Simulation summary

β-Ga2O3 (C2/m) with Bi on 8.33% of the Ga sites (3.2×10²¹ cm⁻³) (periodic array of neutral dopants, site beside 6 O, at the undoped r2SCAN lattice, no spin-orbit coupling) was studied in LAK on r2SCAN geometries (remark: not checked against measurements), where its calculated mean energy of the impurity band in the gap (above the valence band edge) equals 1.35 eV, its calculated bottom of the impurity band in the gap (above the valence band edge) equals 0.92 eV, its calculated top of the impurity band in the gap (above the valence band edge) equals 1.50 eV, its filling of the impurity band in the gap equals 100 %, its share on Bi of the impurity band in the gap equals 27 % and its share on Bi's neighbors of the impurity band in the gap equals 60 %.

Within LAK on r2SCAN geometries, heavily boron-doped In₂O₃ (Ia-3) with 6.25% indium-site substitution (1.9×10²¹ cm⁻³) (neutral dopant in a periodic supercell, site coordinated by 6 O, undoped r2SCAN lattice parameters, site symmetry 1, without SOC) (remark: not checked against measurements; another form is close in energy, and other methods may prefer it) is found to have a calculated mean energy of the impurity band in the gap (above the valence band edge) of 0.20 eV, a calculated bottom of the impurity band in the gap (above the valence band edge) of 0.02 eV, a calculated top of the impurity band in the gap (above the valence band edge) of 0.35 eV, a filling of the impurity band in the gap of 100 %, a share on B of the impurity band in the gap of 0.0 % and a share on B's neighbors of the impurity band in the gap of 61 %.

SnO2 (P42/mnm) with S on 1.04% of the O sites (5.7×10²⁰ cm⁻³) (periodic array of neutral dopants, at the undoped r2SCAN lattice, site symmetry m, no spin-orbit coupling) was studied in TASK on r2SCAN geometries (remark: not checked against measurements; another form is close in energy, and other methods may prefer it), where its calculated mean energy of the impurity band in the gap (above the valence band edge) equals 0.43 eV, its calculated bottom of the impurity band in the gap (above the valence band edge) equals 0.42 eV, its calculated top of the impurity band in the gap (above the valence band edge) equals 0.45 eV, its filling of the impurity band in the gap equals 100 %, its share on S of the impurity band in the gap equals 48 % and its share on S's neighbors of the impurity band in the gap equals 3 %.